Calculated properties

When a Zn atom (bonded to 4 O; 3.84 Å from the defect) at an O vacancy (charge 0; the missing O was bonded to 2 In and 2 Zn; nearest metals In at 1.7 Å, Zn at 1.9 Å, Zn at 2.1 Å, In at 2.9 Å and Zn at 3.2 Å) in amorphous In-Zn oxide (In:Zn = 1:5) is calculated with r2SCAN (remark: not checked against measurements; a learned potential made the glass; it may ionize in a larger cell; with the core hole its sign may differ), the ΔEB(Zn 1s, initial state) with respect to the pristine-film Zn average is -0.19 eV and the initial-state Zn 1s core-level shift (CLS) from the same atom's binding energy in the pristine structure is 0.04 eV.

When gaseous GeBrI (name: bromoiodogermylene) is calculated with binary-encounter-Bethe (BEB) theory on G0W0 levels//ωB97X-D3(BJ) (remark: not checked against measurements), the total electron impact ionisation cross-section at 70 eV is 13.7 Å², the total electron impact ionisation cross-section at 100 eV is 12.4 Å², the total electron impact ionisation cross-section at 200 eV is 8.91 Å², the total electron impact ionisation cross-section at 500 eV is 4.84 Å² and the total electron impact ionisation cross-section at 1000 eV is 2.84 Å².

We ran PBEsol on r2SCAN geometries on a Ga_Al center in Al2Pt in Fm-3m (rich limits set by the pure elements or spontaneous vacancies, ignoring other compounds) (remark: not checked against measurements) and found that its Ga impurity formation energy in the Pt-rich limit, referenced to bulk Ga is -0.90 eV and its Ga impurity formation energy in the Al-rich limit, referenced to bulk Ga is 0.40 eV.

We ran r2SCAN on HSE06 geometries on the C_O–Ta_Hf center in ZrHfO4 in Pc (polar orthorhombic phase, Hf and Zr in alternate (001) planes, charge 0, spin 1/2, on the O site with 2 Hf and 1 Zr at a mean 2.11 Å, about C1 symmetry, nucleus: O with 1 Hf at 2.05 Å, 1 Ta at 2.11 Å and 1 Zr at 2.19 Å, 2.69 Å from the atom with the most spin) (remark: this charge is never the stable one; in a test radical the isotropic part was over 25% off the all-electron value) and found that its isotropic ¹⁷O HFCC is -12.4 MHz and its anisotropic part b of the ¹⁷O hyperfine interaction (A∥ = a_iso + 2b) is -7.18 MHz.

When isolated Pt(ads) at step B (triangular microfacet) of Ir(111) is calculated with transition-state theory on PBEsol with r2SCAN+rVV10's prefactor (remark: the same calculation in r2SCAN+rVV10 missed its lab check on barriers), the rate constant k(25 °C) per path for hops along the step's lower edge is 0.00015 s⁻¹, the rate constant k(100 °C) per path for hops along the step's lower edge is 0.25 s⁻¹, the rate constant k(250 °C) per path for hops along the step's lower edge is 1100 s⁻¹ and the rate constant k(400 °C) per path for hops along the step's lower edge is 120000 s⁻¹.

We ran LAK on r2SCAN geometries on an O atom (bonded to 3 Ga; 3.74 Å from the defect) at an O vacancy with one H 2.8 Å away (charge -1; as H on metal; the missing O was bonded to 3 Ga; the metals nearest to the vacant site are Ga at 1.5 Å, Ga at 1.7 Å, Ga at 2.2 Å, Ga at 3.2 Å and Ga at 3.3 Å) in amorphous indium gallium oxide with an atomic In:Ga ratio of 1:5 (remark: such values missed their lab check; a learned potential made the glass; metals trap two of the electrons, and in HSE06 such forms are almost never as stable as charge +1; the sign means little, as η is near 1) and found that its nuclear quadrupole coupling constant C_Q of ¹⁷O is -1.73 MHz.

We ran r2SCAN on an In atom (bonded to 6 O; to 5 O without the defect; 2.58 Å from the defect) at interstitial H (charge -1; as a hydroxyl; nearest metals Ga at 2.4 Å, Ga at 2.4 Å, Ga at 2.5 Å, In at 2.6 Å and Ga at 2.8 Å) in amorphous indium gallium zinc oxide with an atomic ratio of In:Ga:Zn = 1:4:1 (remark: not checked against measurements; a learned potential made the glass; metals trap two of the electrons, and in HSE06 such forms are almost never as stable as charge +1; includes a lasting rearrangement of the glass; without the cell's charged background, about 0.2 eV higher per unit of positive charge; with the core hole its sign may differ) and found that its ΔEB(In 1s, initial state) with respect to the pristine-film In average is -0.34 eV and its initial-state In 1s core-level shift (CLS) from the same atom's binding energy in the pristine structure is -0.32 eV.

We ran HSE06 on r2SCAN+rVV10 geometries on a single quintuple layer of Ga2SSe2 in the α-In2Se3 type with S-Ga-Se-Ga-Se atomic sheets from the bottom (the polar form is the one with its fourfold metal below, in the reversed form with its fourfold metal above, on the polar form's lattice) (remark: not checked against measurements) and found that its VBM with respect to the top-side vacuum level (at 0.22 of the way from Γ to M) is -5.312 eV and its EC(Γ) − E_vac,top is -3.184 eV.

When dissociation of adsorbed Al(C2H5)Cl2 into Al(C2H5)Cl* and Cl* on Al-terminated ZrAl3(110) (D0₂₃ structure) is calculated with harmonic transition-state theory on r2SCAN+rVV10//rev-vdW-DF2 (remark: the same calculation in rev-vdW-DF2 missed its lab check on barriers), the 200 °C forward rate constant, log10(k/s⁻¹) is 11.2, the 300 °C forward rate constant, log10(k/s⁻¹) is 11.5, the 400 °C forward rate constant, log10(k/s⁻¹) is 11.7, the 300 °C reverse rate constant per site at unit coverages, log10(k/s⁻¹) is 11.2 and the log10 of the reaction probability per gas-surface collision at 300 °C is 0.0.

We ran ωB97M-V//ωB97X-D3(BJ) on the gas-phase dissociative ionization e⁻ + AsMe2(tBu) → AsMe2⁺ + tBu + 2 e⁻ (remark: not checked against measurements) and found that its reaction threshold energy from thermochemistry at 0 K is 10.20 eV.

When the etch step (*N)SiF3 + HF(g) + HF(g) → *NH + HF(g) + SiF4(g) (HF breaking the last Si-N back bond, with a second HF as the proton's relay; once the site has reacted with 2 HF) on amorphous Si3N4 with 4.3 NH2 and 4.3 NH per nm² (at a site where one Si atom starts bonded to F at 1.58, F at 1.58, F at 1.58, N at 1.67 Å, 1.16 nm² cell) is calculated with rev-vdW-DF2//r2SCAN+rVV10 (remark: not checked against measurements; its edge-sharing tetrahedra may be unusually reactive; one patch of a glass that a learned potential made; one site of one small amorphous model; the surface is metastable, as it has a lower form), the ΔEr from isolated reactants to desorbed products is -0.16 eV, the energy of reaction from the isolated reactants to the adsorbed products, without desorption is -1.06 eV and the E_des,total (both gaseous products) is 0.91 eV.

When the MoF6/monoclinic HfO2(001) adsorption system, bare surface (coverage 0.95 per nm², intact) is calculated with RPBE-D3//r2SCAN+rVV10 (remark: not checked against measurements; partly dissociated, with a bond stretched by over 18%; the surface is metastable, as it has a lower form; at best metastable, as a reacted form is lower in r2SCAN+rVV10; a bond of the surface opens), the Ead (negative values indicate attraction to the surface) is -1.82 eV.

When the gas-phase ligand exchange Ir(cod)Cp + AlCl3 → Ir(cod)Cl + AlCpCl2 (cod: 1,5-cyclooctadiene) is calculated with ωB97X-D3(BJ), the reaction entropy ΔSr (298 K, 1 bar) is 35.7 J/(mol K) and the ΣZPE(products) − ΣZPE(reactants) is -0.9 kJ mol⁻¹.

We ran RPBE at r2SCAN's lattice on the Mg_Si–O_i center in 4H-SiC (4H polytype, charge -1, Cs symmetry, local vibrational mode: the highest of 2, mainly a stretch of C-O) and found that its harmonic frequency ω is 1255 cm^-1.

We ran r2SCAN on Mn substituting for Ni at the coincidence interface of Si-terminated NiSi2(111) with O-terminated α-quartz SiO2(0001) (most stable site, one solute atom per 0.88 nm², matched at 7:4 surface cells, rotated by 19.1°, SiO2 strained by 2.4% and 2.4%) (remark: an idealized interface, with no sites tried inside the SiO2; the partner has distorted) and found that its distance from the Mn solute to the nearest Si atom is 2.22 angstrom, its distance from the Mn solute to the nearest Ni atom is 2.56 angstrom, its Bader charge of solute Mn is -0.04 e, its magnetic moment of the Mn solute (Hirshfeld) is 0.00 μB and its manganese solute atomic volume from Voronoi analysis is 12.2 Å^3.

We ran rev-vdW-DF2 on Ru(C6H6)(chd) adsorbed on Al-terminated RuAl(100) precovered with 6.2 CH3 per nm² (1.61 nm² cell, chd: 1,3-cyclohexadiene) and found that its Bader net charge Q_ads is 0.00 e, its work function change upon adsorption, ΔΦ is -0.88 eV and its highest harmonic vibrational frequency of the adsorbate is 3109 cm^-1.